First-principles data

crystal, case, method, remark, result
peracetic acid-mediated oxidation of the Ge–H bond of GeH(SiH3)F-H (a molecular model of SiGe) in water, "stepwise oxidative pathway, 1 M etchant, 3 added explicit waters", ωB97M-V/C-PCM//B3LYP-D4, "this method missed its lab check; B3LYP-D4 and ωB97M-V disagree, so the saddle may be misplaced; probably too high, as this functional overestimates saddles with a long O-O bond; ωB97M-V's barriers for Ge and SiGe are far above those from measured etch rates", maximum Gibbs energy rise from the reactants or any minimum to a later transition state at 25 °C 133.0 kJ mol⁻¹; common logarithm of the transition-state theory (TST) rate per bond per second in 1 molar etchant at 25 °C -10.5
aqueous-phase Si–N bond breaking by H3PO4 in silicon nitride modeled by the SiF3-NHSiH3 cluster, "extra explicit waters: 3, etchant: 1 M, mechanism: associative, path: alternative to the lowest found", LC-ωPBE-D3(BJ)/SMD//B3LYP-D4, "this method missed its lab check; rough, as a constrained structure stands in for a saddle; ωB97M-V's Si-N barriers are far below those from measured etch rates", maximum Gibbs energy rise from the reactants or any minimum to a later transition state at 25 °C 55.6 kJ mol⁻¹
the aqueous oxidation of the Ge-Si bond of Ge(SiH3)3-SiH3 (a cluster model of SiGe) by H2O2, "3 further explicit waters, etchant at 1 mol/L, an alternative to the lowest path found, multistep oxidation", LC-ωPBE-D3(BJ)/SMD//B3LYP-D4, this method missed its lab check; ωB97M-V's barriers for Ge and SiGe are far above those from measured etch rates, maximum Gibbs energy rise from the reactants or any minimum to a later transition state at 25 °C 144.9 kJ mol⁻¹
Si-O cleavage by aqueous HF2⁻ etchant in a SiF3-OB(OH)2 cluster model of BSG (borosilicate glass), "extra explicit waters: 3, etchant: 1 M, mechanism: associative, path: alternative to the lowest found", LC-ωPBE-D3(BJ)/SMD//B3LYP-D4, "this method missed its lab check; rough, as a constrained structure stands in for a saddle", maximum Gibbs energy rise from the reactants or any minimum to a later transition state at 25 °C 23.0 kJ mol⁻¹
oxidative attack of H2O2 on the Ge–Si bond of the GeH3–SiH3 cluster model of SiGe in water, "stepwise oxidative pathway, 1 M etchant, 3 added explicit waters", r2SCAN-D4/SMD//B3LYP-D4, this method missed its lab check; ωB97M-V's barriers for Ge and SiGe are far above those from measured etch rates, maximum Gibbs energy rise from the reactants or any minimum to a later transition state at 25 °C 89.3 kJ mol⁻¹; common logarithm of the transition-state theory (TST) rate per bond per second in 1 molar etchant at 25 °C -2.9
Si–Si bond cleavage by water in the presence of aqueous F⁻ in the Si model cluster SiH(SiH3)2-SiH3, "associative pathway, 3 additional explicit waters, etchant concentration 1 mol/L", PBE0-D3(BJ)/SMD//B3LYP-D4, this method missed its lab check, maximum Gibbs energy rise from the reactants or any minimum to a later transition state at 25 °C 121.3 kJ mol⁻¹; common logarithm of the transition-state theory (TST) rate per bond per second in 1 molar etchant at 25 °C -8.5
aqueous cleavage of the Si-Br bond of Si(SiH3)3-Br (a cluster model of silicon after a halogen's etch) by water (helped by F⁻), "associative pathway, 3 additional explicit waters, etchant concentration 1 mol/L", r2SCAN-D4/SMD//B3LYP-D4, "this method missed its lab check; rough, as its top isn't a saddle", maximum Gibbs energy rise from the reactants or any minimum to a later transition state at 25 °C 31.2 kJ mol⁻¹; common logarithm of the transition-state theory (TST) rate per bond per second in 1 molar etchant at 25 °C 7.3
aqueous cleavage of the Si-Si bond of SiH2-SiH2 in the ring SiH2(SiH2)5 (a cluster model of amorphous silicon) by water, "direct mechanism in pure water, no adduct, 3 extra explicit H2O, alternative to the lowest-energy path found", r2SCAN-D4/SMD//B3LYP-D4, "this method missed its lab check; rough, as a constrained structure stands in for a saddle", maximum Gibbs energy rise from the reactants or any minimum to a later transition state at 25 °C 130.0 kJ mol⁻¹
aqueous cleavage of the Si-N bond of Si(OSi(OH)3)(OH)2-NHSiH3 (a cluster model of nitride with silica on it) by water (helped by H3PO4), "extra explicit waters: 3, etchant: 1 M, mechanism: associative, path: alternative to the lowest found", LC-ωPBE-D3(BJ)/SMD//B3LYP-D4, this method missed its lab check; ωB97M-V's Si-N barriers are far below those from measured etch rates, maximum Gibbs energy rise from the reactants or any minimum to a later transition state at 25 °C 40.2 kJ mol⁻¹
the aqueous oxidation of the Ge-Si bond of Ge(OH)3-SiH3 (a cluster model of SiGe) by H2O2, "3 further explicit waters, etchant at 1 mol/L, multistep oxidation", r2SCAN-D4/SMD//B3LYP-D4, this method missed its lab check; ωB97M-V's barriers for Ge and SiGe are far above those from measured etch rates, maximum Gibbs energy rise from the reactants or any minimum to a later transition state at 25 °C 59.6 kJ mol⁻¹; common logarithm of the transition-state theory (TST) rate per bond per second in 1 molar etchant at 25 °C 2.4
"Ge(GeH3)3-GeH3 + HO2⁻ reaction (aqueous Ge-Ge oxidation, cluster model of Ge)", "3 additional explicit water molecules, 1 M etchant, single-step oxidation, alternative to the lowest pathway found", PBE0-D3(BJ)/SMD//B3LYP-D4, this method missed its lab check; ωB97M-V's barriers for Ge and SiGe are far above those from measured etch rates, maximum Gibbs energy rise from the reactants or any minimum to a later transition state at 25 °C 107.5 kJ mol⁻¹
the aqueous cleavage of the Ge-Ge bond of GeH2(GeH3)-GeH3 (a cluster model of germanium) by water, "3 further explicit waters, in pure water, direct path with no adduct", ωB97M-V/SMD//B3LYP-D4, "this method missed its lab check; rough, as its top isn't a saddle; ωB97M-V's barriers for Ge and SiGe are far above those from measured etch rates", maximum Gibbs energy rise from the reactants or any minimum to a later transition state at 25 °C 168.8 kJ mol⁻¹; log10 of the per-bond transition state theory rate in s⁻¹ at 25 °C in pure H2O -16.8
the aqueous cleavage of the Si-O bond of Si(CH3)2(OH)-OSi(OH)3 (a cluster model of a low-k organosilicate) by HF, "3 further explicit waters, etchant at 1 mol/L, associative path", r2SCAN-D4/SMD//B3LYP-D4, this method missed its lab check, maximum Gibbs energy rise from the reactants or any minimum to a later transition state at 25 °C 76.9 kJ mol⁻¹; common logarithm of the transition-state theory (TST) rate per bond per second in 1 molar etchant at 25 °C -0.7
Ti–O bond rupture upon HF2⁻ attack on the Ti-silicate model compound Ti(OH)3-OSi(OH)3 in aqueous media, "alternative path (not the lowest found) with the incoming ligand adding to the metal first, 3 extra explicit waters, 1 M etchant", ωB97M-V/SMD//B3LYP-D4, "this method missed its lab check; the metal has fewer neighbors than in many solids, so may react far more easily than its film; the metal may hold too few waters; ωB97M-V's barriers on metals are below measured ones; forms with a further bridge, which can be much lower, were left out", maximum Gibbs energy rise from the reactants or any minimum to a later transition state at 25 °C 62.8 kJ mol⁻¹
aqueous cleavage of the Ti-N bond of Ti(NH2)3-NHTi(NH2)3 (a cluster model of a nitrogen-rich nitride of Ti) by HF, "3 additional explicit waters, etchant concentration 1 mol/L, via initial coordination of the entering group to the metal", PBE0-D3(BJ)/SMD//B3LYP-D4, "this method missed its lab check; the metal has fewer neighbors than in many solids, so may react far more easily than its film; the metal may hold too few waters; ωB97M-V's barriers on metals are below measured ones; forms with a further bridge, which can be much lower, were left out", "Δ‡G at 25 °C (greatest increase from the reactants or any preceding local minimum, counting those off the path) 40.8 kJ mol⁻¹; common logarithm of the transition-state theory (TST) rate per bond per second in 1 molar etchant at 25 °C 5.6"
aqueous reaction in which the HO2⁻ anion oxidizes the germanium–silicon bond of the SiGe model cluster GeH(SiH3)F-SiH3, "stepwise oxidative pathway, 1 M etchant, 3 added explicit waters", r2SCAN-D4/SMD//B3LYP-D4, this method missed its lab check; ωB97M-V's barriers for Ge and SiGe are far above those from measured etch rates, "Δ‡G at 25 °C (greatest increase from the reactants or any preceding local minimum, counting those off the path) 39.0 kJ mol⁻¹; common logarithm of the transition-state theory (TST) rate per bond per second in 1 molar etchant at 25 °C 6.0"
aqueous cleavage of the B-O bond of B(OH)2-OSi(OH)3 (a cluster model of borosilicate glass) by H2O2 (keeping its O-O bond), "associative pathway, 3 additional explicit waters, etchant concentration 1 mol/L", r2SCAN-D4/SMD//B3LYP-D4, this method missed its lab check, maximum Gibbs energy rise from the reactants or any minimum to a later transition state at 25 °C 47.5 kJ mol⁻¹; common logarithm of the transition-state theory (TST) rate per bond per second in 1 molar etchant at 25 °C 4.5
aqueous-phase Si–N bond breaking by HCl in silicon nitride modeled by the Si(NHSiH3)2(OH)-NHSiH3 cluster, "3 additional explicit water molecules, 1 M preassociated etchant, associative pathway", PBE0-D3(BJ)/SMD//B3LYP-D4, this method missed its lab check; ωB97M-V's Si-N barriers are far below those from measured etch rates, "maximum Gibbs energy rise from the reactants or any minimum to a later transition state at 25 °C 52.7 kJ mol⁻¹; log10 k (Eyring, per bond, k in s⁻¹, 25 °C, 1 M preassociated etchant) 3.6"
Si-O scission by HF(aq) + H3O⁺(aq) in Si(OH)3-OTi(OH)3 (Ti silicate cluster), "associative route in 1 M pre-associated etchant with 3 extra explicit solvent waters, an alternative to the lowest-lying route located", PBE0-D3(BJ)/SMD//B3LYP-D4, "this method missed its lab check; the metal has fewer neighbors than in many solids, so may react far more easily than its film; the metal may hold too few waters; forms with a further bridge, which can be much lower, were left out", maximum Gibbs energy rise from the reactants or any minimum to a later transition state at 25 °C 41.8 kJ mol⁻¹
aqueous cleavage of the Hf-O bond of Hf(OH)3-OAl(OH)2(H2O) (a cluster model of doped or mixed HfO2) by HCl, "3 extra explicit H2O, [preassociated etchant] = 1 M, via initial coordination of the entering group to the metal", LC-ωPBE-D3(BJ)/SMD//B3LYP-D4, "this method missed its lab check; the metal has fewer neighbors than in many solids, so may react far more easily than its film; the metal may hold too few waters; ωB97M-V's barriers on metals are below measured ones; forms with a further bridge, which can be much lower, were left out", "maximum Gibbs energy rise from the reactants or any minimum to a later transition state at 25 °C 60.7 kJ mol⁻¹; log10 k (Eyring, per bond, k in s⁻¹, 25 °C, 1 M preassociated etchant) 2.2"
acid hydrolysis of the Si-O bond in the silicon oxynitride cluster model Si(NHSiH3)(OSiH3)(OH)-OSiH3 by aqueous H3O⁺, "associative pathway, 3 additional explicit waters, etchant concentration 1 mol/L", ωB97M-V/C-PCM//B3LYP-D4, this method missed its lab check, maximum Gibbs energy rise from the reactants or any minimum to a later transition state at 25 °C 51.9 kJ mol⁻¹; common logarithm of the transition-state theory (TST) rate per bond per second in 1 molar etchant at 25 °C 3.7
aqueous Ge(GeH3)(OH)2-H + OH⁻ reaction (Ge–H scission in a cluster model of Ge), "extra explicit waters: 3, etchant: 1 M, mechanism: associative, path: alternative to the lowest found", ωB97M-V/SMD//B3LYP-D4, this method missed its lab check; ωB97M-V's barriers for Ge and SiGe are far above those from measured etch rates, maximum Gibbs energy rise from the reactants or any minimum to a later transition state at 25 °C 103.7 kJ mol⁻¹
H2O2-mediated oxidation of the silicon model compound SiH2(SiH3)–H at the Si–H bond in aqueous solution, "etchant conc. 1 M, single-step oxidation, 3 added explicit H₂O", PBE0-D3(BJ)/SMD//B3LYP-D4, this method missed its lab check, maximum Gibbs energy rise from the reactants or any minimum to a later transition state at 25 °C 132.1 kJ mol⁻¹; common logarithm of the transition-state theory (TST) rate per bond per second in 1 molar etchant at 25 °C -10.4
hydrolytic cleavage in water of the silicon–fluorine bond on a halogen-etched silicon surface modeled as a Si(SiH3)3–F cluster, associative reaction in pure water with 6 more waters included explicitly, r2SCAN-D4/SMD//B3LYP-D4, this method missed its lab check, maximum Gibbs energy rise from the reactants or any minimum to a later transition state at 25 °C 50.9 kJ mol⁻¹; log10 of the per-bond transition state theory rate in s⁻¹ at 25 °C in pure H2O 3.9
the aqueous cleavage of the Zr-O bond of Zr(OH)3-OSi(OH)3 (a cluster model of a silicate of Zr) by acid hydrolysis with H3O⁺, "3 further explicit waters, etchant at 1 mol/L, hydrolysis", ωB97M-V/C-PCM//B3LYP-D4, "this method missed its lab check; the metal has fewer neighbors than in many solids, so may react far more easily than its film; the metal may hold too few waters; ωB97M-V's barriers on metals are below measured ones; forms with a further bridge, which can be much lower, were left out", maximum Gibbs energy rise from the reactants or any minimum to a later transition state at 25 °C 85.6 kJ mol⁻¹; common logarithm of the transition-state theory (TST) rate per bond per second in 1 molar etchant at 25 °C -2.2
reaction of the silicon oxynitride model cluster Si(NHSiH3)(OSiH3)(OH)-NHSiH3 with aqueous F⁻ to break the Si–N bond, "associative pathway, 3 additional explicit waters, etchant concentration 1 mol/L", PBE0-D3(BJ)/SMD//B3LYP-D4, this method missed its lab check; ωB97M-V's Si-N barriers are far below those from measured etch rates, maximum Gibbs energy rise from the reactants or any minimum to a later transition state at 25 °C 65.7 kJ mol⁻¹; common logarithm of the transition-state theory (TST) rate per bond per second in 1 molar etchant at 25 °C 1.3
Si-O bond breaking by H3PO4 in the water-solvated Si(CH3)(OH)2-OH cluster model of a low-permittivity organosilicate, "extra explicit waters: 3, etchant: 1 M, mechanism: associative, path: alternative to the lowest found", LC-ωPBE-D3(BJ)/SMD//B3LYP-D4, this method missed its lab check, maximum Gibbs energy rise from the reactants or any minimum to a later transition state at 25 °C 80.1 kJ mol⁻¹
the aqueous oxidation of the Si-H bond of Si(SiH3)3-H (a cluster model of silicon) by H2O2 with F⁻, "3 further explicit waters, etchant at 1 mol/L, its parts already together, multistep oxidation", LC-ωPBE-D3(BJ)/SMD//B3LYP-D4, this method missed its lab check, "maximum Gibbs energy rise from the reactants or any minimum to a later transition state at 25 °C 151.9 kJ mol⁻¹; log10 k (Eyring, per bond, k in s⁻¹, 25 °C, 1 M preassociated etchant) -13.8"
the aqueous oxidation of the Si-Ge bond of SiH2(GeH3)-GeH3 (a cluster model of SiGe) by peracetic acid, "3 further explicit waters, etchant at 1 mol/L, one-step oxidation", ωB97M-V/C-PCM//B3LYP-D4, this method missed its lab check; ωB97M-V's barriers for Ge and SiGe are far above those from measured etch rates, maximum Gibbs energy rise from the reactants or any minimum to a later transition state at 25 °C 136.0 kJ mol⁻¹; common logarithm of the transition-state theory (TST) rate per bond per second in 1 molar etchant at 25 °C -11.0
V–O bond cleavage in VO(OH)2-OVO(OH)2 (a cluster model of V2O5) by F⁻ in aqueous solution, "3 additional explicit waters, etchant concentration 1 mol/L, via initial coordination of the entering group to the metal", LC-ωPBE-D3(BJ)/SMD//B3LYP-D4, "this method missed its lab check; the metal has fewer neighbors than in many solids, so may react far more easily than its film; the metal may hold too few waters; ωB97M-V's barriers on metals are below measured ones; forms with a further bridge, which can be much lower, were left out", maximum Gibbs energy rise from the reactants or any minimum to a later transition state at 25 °C 37.2 kJ mol⁻¹; common logarithm of the transition-state theory (TST) rate per bond per second in 1 molar etchant at 25 °C 6.3
aqueous cleavage of the Si-Si bond of Si(SiH3)(PH2)(OH)-SiH3 (a cluster model of silicon with phosphorus) by F⁻, "extra explicit waters: 3, etchant: 1 M, mechanism: associative, path: alternative to the lowest found", r2SCAN-D4/SMD//B3LYP-D4, this method missed its lab check, maximum Gibbs energy rise from the reactants or any minimum to a later transition state at 25 °C 70.8 kJ mol⁻¹
aqueous cleavage of the Si-N bond of Si(NH2)3-N(SiH3)2 (a cluster model of silicon nitride) by water (helped by NH4⁺), "associative pathway, 3 additional explicit waters, etchant concentration 1 mol/L", LC-ωPBE-D3(BJ)/SMD//B3LYP-D4, "this method missed its lab check; probably overstates the barrier, as another protonated group would leave first; another path, with a much lower barrier, may be taken instead; ωB97M-V's Si-N barriers are far below those from measured etch rates", maximum Gibbs energy rise from the reactants or any minimum to a later transition state at 25 °C 76.7 kJ mol⁻¹; common logarithm of the transition-state theory (TST) rate per bond per second in 1 molar etchant at 25 °C -0.6